Relaxed structures from a DFT study of Si3H8 adsorbed on Co/Si-terminated CoSi(100) precovered with 8.5 Cl per nm²

They can include metastable forms and reference structures, such as a clean host or a free molecule. Learned potentials proposed many of the starting structures, and made any amorphous part.

A slab (Cl10Co48H8Si51), relaxed in rev-vdW-DF2 with the first 48 atoms held:
117
Lattice="12.4992 0 0 -3.1248 9.3744 0 0 0 27.5" pbc="T T F"
Co 0 2.219 6
Co 6.25 2.219 6
Co 3.125 5.344 6
Co 9.374 5.344 6
Co 0 8.469 6
Co 6.25 8.469 6
Si 0.983 0 6.055
Si 7.232 0 6.055
Si 4.107 3.125 6.055
Si 10.357 3.125 6.055
Si 0.983 6.25 6.055
Si 7.232 6.25 6.055
Si 4.687 0.58 6.874
Si 10.937 0.58 6.874
Co 2.468 1.562 6.929
Co 8.718 1.562 6.929
Si 1.562 3.704 6.874
Si 7.812 3.704 6.874
Co -0.657 4.687 6.929
Co 5.593 4.687 6.929
Si -1.562 6.829 6.874
Si 4.687 6.829 6.874
Co 2.468 7.812 6.929
Co 8.718 7.812 6.929
Co 4.687 2.468 8.21
Co 10.937 2.468 8.21
Co 1.562 5.593 8.21
Co 7.812 5.593 8.21
Co -1.562 8.718 8.21
Co 4.687 8.718 8.21
Si 0.58 1.562 8.264
Si 6.829 1.562 8.264
Si 3.704 4.687 8.264
Si 9.954 4.687 8.264
Si 0.58 7.812 8.264
Si 6.829 7.812 8.264
Co 5.344 0 9.138
Co 11.594 0 9.138
Si 3.125 0.983 9.084
Si 9.374 0.983 9.084
Co 2.219 3.125 9.138
Co 8.469 3.125 9.138
Si 0 4.107 9.084
Si 6.25 4.107 9.084
Co -0.906 6.25 9.138
Co 5.344 6.25 9.138
Si 3.125 7.232 9.084
Si 9.374 7.232 9.084
Co 0.006 2.207 10.409
Co 6.255 2.207 10.41
Co 3.148 5.362 10.404
Co 9.398 5.361 10.404
Co 0 8.464 10.439
Co 6.248 8.463 10.439
Si 4.106 3.098 10.474
Si 10.355 3.098 10.472
Si 0.989 6.262 10.469
Si 7.239 6.26 10.469
Si -2.142 9.351 10.535
Si 4.107 9.351 10.538
Co 2.482 1.534 11.31
Co 8.73 1.533 11.312
Si 1.586 3.668 11.284
Si 7.834 3.666 11.287
Co -0.642 4.626 11.3
Co 5.609 4.626 11.3
Si -1.53 6.792 11.327
Si 4.72 6.793 11.328
Si 4.636 0.551 11.37
Si 10.885 0.55 11.367
Co 2.508 7.795 11.36
Co 8.757 7.794 11.359
Co 1.578 5.581 12.52
Co 7.828 5.58 12.521
Co 4.753 2.492 12.59
Co 10.999 2.49 12.584
Si 0.629 1.538 12.723
Si 6.88 1.536 12.729
Si 3.689 4.702 12.715
Si 9.938 4.7 12.715
Co -1.603 8.603 12.724
Co 4.648 8.602 12.73
Si 0.621 7.748 12.777
Si 6.871 7.748 12.774
Co 2.251 3.08 13.429
Co 8.501 3.077 13.434
Co -0.88 6.109 13.409
Co 5.371 6.109 13.408
Co 2.225 9.307 13.441
Co 8.476 9.308 13.436
Si 0.136 3.99 13.502
Si 6.386 3.995 13.512
Si 3.143 7.061 13.675
Si 9.394 7.061 13.674
Si 3.66 1.46 14.292
Si 9.906 1.453 14.289
Cl -0.951 9.277 14.858
Cl 5.316 9.257 14.878
Cl -0.533 4.864 15.405
Cl 5.728 4.892 15.416
Cl 5.175 0.655 15.674
Cl 11.439 0.675 15.663
Cl 2.696 2.956 15.688
Cl 8.946 2.952 15.691
Cl 2.764 6.728 15.727
Cl 9.014 6.741 15.73
H -0.054 7.396 16.95
H 1.609 1.001 18.206
H 10.062 4.993 18.345
Si -0.35 7.4 18.414
H 9.238 8.708 18.422
H -0.167 4.216 18.71
Si -1.898 9.1 18.889
Si -1.153 5.288 19.049
H 0.933 7.686 19.133
H -1.954 9.345 20.361
H -1.401 5.257 20.522

A slab (Cl10Co48H8Si51), relaxed in rev-vdW-DF2 with the first 48 atoms held:
117
Lattice="12.4992 0 0 -3.1248 9.3744 0 0 0 27.5" pbc="T T F"
Co 0 2.219 6
Co 6.25 2.219 6
Co 3.125 5.344 6
Co 9.374 5.344 6
Co 0 8.469 6
Co 6.25 8.469 6
Si 0.983 0 6.055
Si 7.232 0 6.055
Si 4.107 3.125 6.055
Si 10.357 3.125 6.055
Si 0.983 6.25 6.055
Si 7.232 6.25 6.055
Si 4.687 0.58 6.874
Si 10.937 0.58 6.874
Co 2.468 1.562 6.929
Co 8.718 1.562 6.929
Si 1.562 3.704 6.874
Si 7.812 3.704 6.874
Co -0.657 4.687 6.929
Co 5.593 4.687 6.929
Si -1.562 6.829 6.874
Si 4.687 6.829 6.874
Co 2.468 7.812 6.929
Co 8.718 7.812 6.929
Co 4.687 2.468 8.21
Co 10.937 2.468 8.21
Co 1.562 5.593 8.21
Co 7.812 5.593 8.21
Co -1.562 8.718 8.21
Co 4.687 8.718 8.21
Si 0.58 1.562 8.264
Si 6.829 1.562 8.264
Si 3.704 4.687 8.264
Si 9.954 4.687 8.264
Si 0.58 7.812 8.264
Si 6.829 7.812 8.264
Co 5.344 0 9.138
Co 11.594 0 9.138
Si 3.125 0.983 9.084
Si 9.374 0.983 9.084
Co 2.219 3.125 9.138
Co 8.469 3.125 9.138
Si 0 4.107 9.084
Si 6.25 4.107 9.084
Co -0.906 6.25 9.138
Co 5.344 6.25 9.138
Si 3.125 7.232 9.084
Si 9.374 7.232 9.084
Co 0.031 2.237 10.416
Co 6.242 2.211 10.433
Co 3.14 5.337 10.409
Co 9.386 5.354 10.414
Co 0.01 8.489 10.428
Co 6.282 8.472 10.4
Si 0.985 0.017 10.501
Si 7.242 -0.001 10.462
Si 4.107 3.101 10.537
Si 10.359 3.117 10.483
Si 0.983 6.239 10.483
Si 7.231 6.228 10.478
Si 4.713 0.542 11.327
Si 10.966 0.544 11.311
Co 8.765 1.522 11.311
Si 1.579 3.706 11.308
Co 5.595 4.654 11.313
Si -1.553 6.811 11.308
Si 4.721 6.787 11.293
Co 2.494 7.747 11.307
Co 2.467 1.56 11.393
Si 7.761 3.645 11.366
Co -0.642 4.663 11.359
Co 8.736 7.766 11.351
Co 4.738 8.709 12.508
Co 10.978 2.418 12.552
Co 1.605 5.615 12.588
Co 7.858 5.565 12.562
Co -1.564 8.712 12.584
Si 6.905 1.504 12.74
Co 4.643 2.361 12.706
Si 9.97 4.683 12.743
Si 6.835 7.819 12.745
Si 3.751 4.667 12.787
Si 0.582 7.852 12.773
Si 0.611 1.553 12.982
Co 8.57 3.014 13.423
Co -0.853 6.201 13.447
Co 5.397 6.181 13.43
Co 2.293 9.235 13.393
Co 8.532 9.244 13.424
Co 2.187 3.114 13.471
Si 3.296 7.128 13.504
Si 0.058 4.002 13.572
Si 3.175 0.865 13.701
Si 9.463 0.878 13.679
Si 9.447 7.061 13.665
Si 6.832 4.54 14.291
Cl 5.438 2.905 14.793
H 1.996 2.861 15.025
Cl -0.04 0.728 15.275
Cl -0.36 7.045 15.361
Cl 2.775 8.076 15.411
Cl -0.83 3.807 15.513
Cl 8.306 3.627 15.642
Cl 9.024 0.373 15.685
H 1.544 5.395 15.69
Cl 5.821 5.99 15.683
Cl 8.925 6.9 15.699
Cl 3.251 0.764 15.83
Si 2.307 4.145 15.936
H 3.754 4.458 15.958
H 0.966 1.86 17.808
Si 1.714 3.138 17.987
H 4.665 1.984 18.361
H 0.841 4.12 18.706
Si 3.741 2.862 19.141
H 4.377 4.206 19.288
H 3.533 2.273 20.497

A slab (Cl10Co48H8Si51), relaxed in rev-vdW-DF2 with the first 48 atoms held:
117
Lattice="12.4992 0 0 -3.1248 9.3744 0 0 0 27.5" pbc="T T F"
Co 0 2.219 6
Co 6.25 2.219 6
Co 3.125 5.344 6
Co 9.374 5.344 6
Co 0 8.469 6
Co 6.25 8.469 6
Si 0.983 0 6.055
Si 7.232 0 6.055
Si 4.107 3.125 6.055
Si 10.357 3.125 6.055
Si 0.983 6.25 6.055
Si 7.232 6.25 6.055
Si 4.687 0.58 6.874
Si 10.937 0.58 6.874
Co 2.468 1.562 6.929
Co 8.718 1.562 6.929
Si 1.562 3.704 6.874
Si 7.812 3.704 6.874
Co -0.657 4.687 6.929
Co 5.593 4.687 6.929
Si -1.562 6.829 6.874
Si 4.687 6.829 6.874
Co 2.468 7.812 6.929
Co 8.718 7.812 6.929
Co 4.687 2.468 8.21
Co 10.937 2.468 8.21
Co 1.562 5.593 8.21
Co 7.812 5.593 8.21
Co -1.562 8.718 8.21
Co 4.687 8.718 8.21
Si 0.58 1.562 8.264
Si 6.829 1.562 8.264
Si 3.704 4.687 8.264
Si 9.954 4.687 8.264
Si 0.58 7.812 8.264
Si 6.829 7.812 8.264
Co 5.344 0 9.138
Co 11.594 0 9.138
Si 3.125 0.983 9.084
Si 9.374 0.983 9.084
Co 2.219 3.125 9.138
Co 8.469 3.125 9.138
Si 0 4.107 9.084
Si 6.25 4.107 9.084
Co -0.906 6.25 9.138
Co 5.344 6.25 9.138
Si 3.125 7.232 9.084
Si 9.374 7.232 9.084
Co 0.006 2.207 10.41
Co 6.255 2.207 10.41
Co 3.148 5.361 10.404
Co 9.398 5.361 10.404
Co 0 8.464 10.439
Co 6.249 8.463 10.439
Si 4.106 3.098 10.474
Si 10.355 3.098 10.473
Si 0.99 6.261 10.469
Si 7.239 6.26 10.469
Si -2.142 9.351 10.536
Si 4.107 9.351 10.537
Co 2.481 1.533 11.311
Co 8.731 1.533 11.311
Si 1.585 3.667 11.286
Si 7.834 3.666 11.287
Co -0.642 4.626 11.299
Co 5.608 4.626 11.3
Si -1.529 6.793 11.326
Si 4.72 6.793 11.327
Si 4.636 0.551 11.369
Si 10.885 0.551 11.368
Co 2.508 7.795 11.36
Co 8.758 7.794 11.36
Co 1.577 5.58 12.52
Co 7.827 5.579 12.518
Co 4.752 2.492 12.589
Co 11 2.492 12.587
Si 0.631 1.538 12.726
Si 6.88 1.537 12.729
Si 3.688 4.7 12.716
Si 9.937 4.699 12.714
Co -1.6 8.603 12.726
Co 4.65 8.603 12.728
Si 0.622 7.748 12.775
Si 6.871 7.749 12.772
Co 2.25 3.078 13.432
Co 8.5 3.076 13.434
Co -0.882 6.109 13.409
Co 5.37 6.109 13.408
Co 2.227 9.308 13.438
Co 8.477 9.31 13.436
Si 0.135 3.993 13.507
Si 6.385 3.995 13.513
Si 3.143 7.062 13.67
Si 9.394 7.061 13.666
Si 3.66 1.453 14.292
Si 9.91 1.454 14.293
Cl -0.94 9.262 14.868
Cl 5.319 9.256 14.876
Cl -0.539 4.883 15.41
Cl 5.723 4.893 15.416
Cl 5.185 0.659 15.67
Cl 11.444 0.675 15.668
Cl 2.699 2.947 15.69
Cl 8.946 2.95 15.691
Cl 2.759 6.732 15.722
Cl 8.982 6.737 15.714
H -0.195 7.436 17.213
H 1.101 4.106 18.161
H 9.894 4.848 18.296
Si -0.24 6.956 18.629
H 2.768 5.786 18.703
H 9.051 7.041 18.919
Si 1.386 5.307 19.005
Si 10.153 6.056 19.137
H 0.026 8.129 19.521
H 1.33 4.892 20.44
H 10.139 5.638 20.572

A slab (Cl10Co48H8Si51), relaxed in rev-vdW-DF2 with the first 48 atoms held:
117
Lattice="12.4992 0 0 -3.1248 9.3744 0 0 0 27.5" pbc="T T F"
Co 0 2.219 6
Co 6.25 2.219 6
Co 3.125 5.344 6
Co 9.374 5.344 6
Co 0 8.469 6
Co 6.25 8.469 6
Si 0.983 0 6.055
Si 7.232 0 6.055
Si 4.107 3.125 6.055
Si 10.357 3.125 6.055
Si 0.983 6.25 6.055
Si 7.232 6.25 6.055
Si 4.687 0.58 6.874
Si 10.937 0.58 6.874
Co 2.468 1.562 6.929
Co 8.718 1.562 6.929
Si 1.562 3.704 6.874
Si 7.812 3.704 6.874
Co -0.657 4.687 6.929
Co 5.593 4.687 6.929
Si -1.562 6.829 6.874
Si 4.687 6.829 6.874
Co 2.468 7.812 6.929
Co 8.718 7.812 6.929
Co 4.687 2.468 8.21
Co 10.937 2.468 8.21
Co 1.562 5.593 8.21
Co 7.812 5.593 8.21
Co -1.562 8.718 8.21
Co 4.687 8.718 8.21
Si 0.58 1.562 8.264
Si 6.829 1.562 8.264
Si 3.704 4.687 8.264
Si 9.954 4.687 8.264
Si 0.58 7.812 8.264
Si 6.829 7.812 8.264
Co 5.344 0 9.138
Co 11.594 0 9.138
Si 3.125 0.983 9.084
Si 9.374 0.983 9.084
Co 2.219 3.125 9.138
Co 8.469 3.125 9.138
Si 0 4.107 9.084
Si 6.25 4.107 9.084
Co -0.906 6.25 9.138
Co 5.344 6.25 9.138
Si 3.125 7.232 9.084
Si 9.374 7.232 9.084
Co 0.01 2.201 10.412
Co 6.257 2.235 10.418
Co 3.157 5.352 10.397
Co 9.379 5.356 10.434
Co -0.003 8.46 10.423
Co 6.286 8.483 10.424
Si 4.11 3.119 10.483
Si 10.353 3.119 10.49
Si 0.991 6.25 10.462
Si 7.236 6.255 10.502
Si -2.135 9.349 10.521
Si 4.104 9.373 10.476
Si 10.964 0.581 11.303
Co 2.492 1.536 11.292
Si 1.599 3.676 11.278
Si 7.81 3.679 11.342
Co -0.634 4.621 11.305
Si -1.528 6.79 11.307
Si 4.704 6.795 11.306
Co 2.501 7.777 11.316
Si 4.636 0.53 11.362
Co 8.725 1.547 11.382
Co 5.597 4.664 11.355
Co 8.723 7.81 11.423
Co 1.609 5.58 12.504
Co 4.712 8.671 12.54
Co 4.717 2.46 12.58
Co 10.977 2.496 12.597
Co 7.799 5.561 12.596
Si 0.658 1.554 12.709
Si 6.805 1.558 12.731
Si 0.633 7.77 12.746
Co -1.602 8.632 12.678
Si 3.722 4.699 12.799
Si 9.946 4.658 12.835
Si 6.833 7.768 12.834
Co 2.26 3.06 13.41
Co -0.845 6.112 13.362
Co 2.277 9.271 13.428
Co 11.55 0.034 13.48
Si 9.403 0.793 13.476
Si 0.181 4.022 13.515
Co 5.363 6.177 13.492
Co 8.476 3.043 13.552
Si 9.488 7.032 13.581
Si 3.19 7.139 13.637
Si 6.243 4.004 13.714
Si 3.659 1.397 14.285
Cl -0.94 9.234 14.802
H 5.308 5.892 15.038
Cl 11.723 1.369 15.214
Cl 8.451 1.294 15.335
Cl 9.078 4.288 15.253
Cl -0.381 4.969 15.406
Cl 2.454 6.478 15.547
Cl 9.205 7.389 15.648
Cl 5.114 0.416 15.652
Cl 2.683 2.858 15.676
H 6.808 7.922 15.732
Cl 5.93 3.582 15.792
H 4.44 8.244 15.828
Si 5.511 7.229 15.912
Si 5.416 6.178 18.024
H 8.008 4.258 18.091
H 4.37 5.114 18.05
H 8.479 6.566 18.707
Si 7.497 5.448 18.828
H 4.961 7.301 18.912
H 7.349 5.101 20.274

A slab (Cl10Co48H8Si51), relaxed in rev-vdW-DF2 with the first 48 atoms held:
117
Lattice="12.4992 0 0 -3.1248 9.3744 0 0 0 27.5" pbc="T T F"
Co 0 2.219 6
Co 6.25 2.219 6
Co 3.125 5.344 6
Co 9.374 5.344 6
Co 0 8.469 6
Co 6.25 8.469 6
Si 0.983 0 6.055
Si 7.232 0 6.055
Si 4.107 3.125 6.055
Si 10.357 3.125 6.055
Si 0.983 6.25 6.055
Si 7.232 6.25 6.055
Si 4.687 0.58 6.874
Si 10.937 0.58 6.874
Co 2.468 1.562 6.929
Co 8.718 1.562 6.929
Si 1.562 3.704 6.874
Si 7.812 3.704 6.874
Co -0.657 4.687 6.929
Co 5.593 4.687 6.929
Si -1.562 6.829 6.874
Si 4.687 6.829 6.874
Co 2.468 7.812 6.929
Co 8.718 7.812 6.929
Co 4.687 2.468 8.21
Co 10.937 2.468 8.21
Co 1.562 5.593 8.21
Co 7.812 5.593 8.21
Co -1.562 8.718 8.21
Co 4.687 8.718 8.21
Si 0.58 1.562 8.264
Si 6.829 1.562 8.264
Si 3.704 4.687 8.264
Si 9.954 4.687 8.264
Si 0.58 7.812 8.264
Si 6.829 7.812 8.264
Co 5.344 0 9.138
Co 11.594 0 9.138
Si 3.125 0.983 9.084
Si 9.374 0.983 9.084
Co 2.219 3.125 9.138
Co 8.469 3.125 9.138
Si 0 4.107 9.084
Si 6.25 4.107 9.084
Co -0.906 6.25 9.138
Co 5.344 6.25 9.138
Si 3.125 7.232 9.084
Si 9.374 7.232 9.084
Co 0.007 2.211 10.401
Co 6.253 2.227 10.406
Co 3.164 5.357 10.406
Co 9.384 5.364 10.419
Co -0.003 8.454 10.433
Co 6.248 8.466 10.438
Si 4.109 3.109 10.478
Si 10.35 3.103 10.472
Si 0.997 6.247 10.463
Si 7.232 6.256 10.502
Si -2.144 9.348 10.517
Si 4.106 9.356 10.534
Co 2.48 1.525 11.294
Co 8.726 1.538 11.312
Si 1.602 3.663 11.279
Si 7.821 3.683 11.311
Co -0.633 4.622 11.3
Co 5.609 4.641 11.341
Si -1.53 6.782 11.325
Si 4.723 6.794 11.33
Co 2.512 7.777 11.342
Si 4.635 0.533 11.355
Si 10.881 0.548 11.363
Co 8.744 7.796 11.357
Co 1.606 5.563 12.51
Co 4.735 2.449 12.566
Co 11.014 2.486 12.569
Co 7.829 5.596 12.592
Si 0.629 1.531 12.698
Si 6.862 1.573 12.707
Si 9.951 4.717 12.724
Si 0.63 7.742 12.749
Co -1.604 8.602 12.684
Co 4.661 8.61 12.707
Si 3.726 4.666 12.791
Si 6.875 7.773 12.832
Co 2.26 3.046 13.417
Co 8.53 3.098 13.413
Co -0.836 6.096 13.404
Co 2.229 9.274 13.423
Co 8.474 9.303 13.443
Si 0.158 3.967 13.488
Co 5.417 6.095 13.452
Si 3.159 7.044 13.641
Si 6.352 3.975 13.673
Si 9.412 7.097 13.665
Si 3.638 1.391 14.266
Si 9.945 1.477 14.28
Cl 8.296 0.078 14.837
Cl -0.982 9.233 14.796
H 5.049 6.203 14.977
Cl -0.421 4.796 15.411
Cl 5.035 0.379 15.65
Cl 11.444 0.622 15.664
Cl 2.593 2.846 15.679
Cl 9.13 3.014 15.673
Cl 5.824 3.438 15.695
Cl 2.62 6.611 15.663
H 6.954 7.77 15.663
H 7.507 5.427 15.751
Si 6.408 6.404 15.826
Cl 9.633 6.923 15.788
Si 5.365 6.326 17.941
H 3.617 9.021 17.855
H 4.217 5.377 18.005
H 9.099 0.029 18.282
Si 4.811 8.515 18.591
H 6.446 5.83 18.855
H 4.537 8.577 20.058
